[r2SCAN meta-GGA] non-crystalline In-Zn oxide of metal composition In:Zn = 1:2, Zn atom (bonded to 4 O and 1 H; to 4 O without the defect; 1.79 Å from the defect) at interstitial H (charge -1; as H on metal; nearest metals Zn at 1.6 Å, Zn at 1.8 Å, Zn at 2.5 Å, In at 2.9 Å and Zn at 3.3 Å) (remark: such values missed their lab check; a learned potential made the glass; usually not the lowest form at this charge): ⁶⁷Zn NQCC (C_Q) = 20.5 MHz, asymmetry parameter of the nuclear quadrupole interaction = 0.71
[LAK on r²SCAN geometries] non-crystalline Ga-Zn oxide of metal composition Ga:Zn = 1:5, Zn atom (bonded to 4 O; 3.15 Å from the defect) at an O vacancy (charge 0; the missing O was bonded to 1 Ga and 3 Zn; nearest metals Ga at 1.5 Å, Zn at 1.6 Å, Zn at 2.7 Å, Zn at 2.8 Å and Zn at 3.1 Å) (remark: such values missed their lab check; a learned potential made the glass): ⁶⁷Zn NQCC (C_Q) = -7.8 MHz